At the DFT (r2SCAN) level, Li on the Cd site (LiCd) in zincblende CdS (F-43m, #216) shows a Bader charge of the Li atom in charge state +1 of 0.89 e and a Bader charge of the Li atom in charge state -1 of 0.89 e.
According to DFT (r2SCAN), Li at an interstitial site (Li_i) in MgO has a Bader charge of the Li atom in charge state +1 of 0.82 e.